{"formula": "amorphous Zn32Al25In25Zr18 oxide", "xc": "r2SCAN+rVV10", "remark": "a learned potential made the glass", "harmonic heat capacity (100 K) [J/(g K)]": 0.201, "harmonic heat capacity (150 K) [J/(g K)]": 0.299, "harmonic heat capacity (200 K) [J/(g K)]": 0.377, "harmonic heat capacity (250 K) [J/(g K)]": 0.435, "harmonic heat capacity (300 K) [J/(g K)]": 0.477, "harmonic heat capacity (400 K) [J/(g K)]": 0.532}
{"formula": "amorphous N57.14Si42.86", "case": "ruthenium interstitial, avg. over sites", "xc": "HSE06", "remark": "this method failed its lab check in oxides; a learned potential made the glass; often metastable", "transition level above valence band (+3/+2) [eV]": -0.10, "transition level below conduction band (+3/+2) [eV]": 4.31}
{"formula": "amorphous (La2O3)0.354(SiO2)0.462(Al2O3)0.185", "xc": "HSE06", "remark": "a learned potential made the glass", "calculated gap with tail states [eV]": 5.561}
{"formula": "amorphous Hf33.33O66.67 (at.%)", "case": "boron interstitial, avg. over sites", "xc": "HSE06", "remark": "this method missed its lab check; a learned potential made the glass; only 2 of 6 sites gave a value", "vertical level above valence band (charge +2 to +1) [eV]": 4.86, "vertical level below conduction band (charge +2 to +1) [eV]": 0.88}
{"formula": "amorphous (ZnO)0.826(In2O3)0.087(SnO2)0.087", "xc": "r2SCAN with HSE06's shift", "remark": "a learned potential made the glass", "refractive index at 633 nm": 2.138}
{"formula": "amorphous Ge17Sb35Se48", "xc": "r2SCAN+rVV10", "remark": "a learned potential made the glass", "harmonic heat capacity (100 K) [J/(g K)]": 0.200, "harmonic heat capacity (150 K) [J/(g K)]": 0.232, "harmonic heat capacity (200 K) [J/(g K)]": 0.246, "harmonic heat capacity (250 K) [J/(g K)]": 0.254, "harmonic heat capacity (300 K) [J/(g K)]": 0.258, "harmonic heat capacity (400 K) [J/(g K)]": 0.262}
{"formula": "amorphous Si72Al28 oxide", "xc": "r2SCAN", "remark": "a learned potential made the glass", "static dielectric constant": 4.582}
{"formula": "amorphous (B2O3)0.258(SiO2)0.503(TiO2)0.239", "xc": "r2SCAN+rVV10", "remark": "a learned potential made the glass", "harmonic heat capacity (500 K) [J/(g K)]": 1.00, "harmonic heat capacity (600 K) [J/(g K)]": 1.07}
{"formula": "amorphous Sn58Ga30W12 oxide", "xc": "r2SCAN+rVV10", "remark": "a learned potential made the glass", "electronic dielectric constant": 4.18, "static dielectric constant": 14.2}
{"formula": "amorphous (In2O3)0.429(SnO2)0.343(SiO2)0.229", "xc": "r2SCAN+rVV10", "remark": "a learned potential made the glass", "density [g/cm³]": 6.099, "Young's modulus [GPa]": 101.174, "mean coordination of the cations": 5.405, "mean bond length [Å]": 2.070, "formation energy [eV/atom]": -1.969}
{"formula": "amorphous (SiO2)0.95(SrO)0.05", "xc": "r2SCAN+rVV10", "remark": "a learned potential made the glass", "density [g/cm³]": 2.408, "Young's modulus [GPa]": 70.958, "mean coordination of the cations": 4.098, "mean bond length [Å]": 1.692, "formation energy [eV/atom]": -2.979}
{"formula": "glassy 88SiO2·12TiO2", "xc": "r2SCAN+rVV10", "remark": "a learned potential made the glass; the cells have voids; this method failed its lab check; its conductivities tend to be low", "Allen-Feldman thermal conductivity (100 K) [W/(m K)]": 0.457, "Allen-Feldman thermal conductivity (150 K) [W/(m K)]": 0.629, "Allen-Feldman thermal conductivity (200 K) [W/(m K)]": 0.749, "Allen-Feldman thermal conductivity (250 K) [W/(m K)]": 0.836, "Allen-Feldman thermal conductivity (400 K) [W/(m K)]": 0.993, "Allen-Feldman thermal conductivity (500 K) [W/(m K)]": 1.05}
{"formula": "amorphous Si54Ca35La11 oxide", "xc": "r2SCAN+rVV10", "remark": "a learned potential made the glass", "harmonic heat capacity (100 K) [J/(g K)]": 0.260, "harmonic heat capacity (150 K) [J/(g K)]": 0.390, "harmonic heat capacity (200 K) [J/(g K)]": 0.490, "harmonic heat capacity (250 K) [J/(g K)]": 0.569, "harmonic heat capacity (300 K) [J/(g K)]": 0.631, "harmonic heat capacity (400 K) [J/(g K)]": 0.721}
{"formula": "amorphous Hf0.9Al0.05Si0.05O0.79N0.79", "xc": "r2SCAN+rVV10", "remark": "a learned potential made the glass", "mean Born charge (Al) [e]": 3.01, "mean Born charge (Hf) [e]": 4.84, "mean Born charge (N) [e]": -3.27, "mean Born charge (O) [e]": -2.68, "mean Born charge (Si) [e]": 3.41}
{"formula": "amorphous Al25Si12.5O62.5 (at.%)", "case": "sodium interstitial", "xc": "HSE06", "remark": "this method failed its lab check; a learned potential made the glass; HSE06 spreads holes too much in silica; the carrier often lies away from the defect", "standard deviation over sites of the transition level above valence band (+1/0) [eV]": 0.37}
{"formula": "amorphous (ZrO2)0.913(Al2O3)0.087", "xc": "r2SCAN with HSE06's shift", "remark": "a learned potential made the glass", "calculated Tauc gap [eV]": 5.252, "refractive index at 633 nm": 2.113}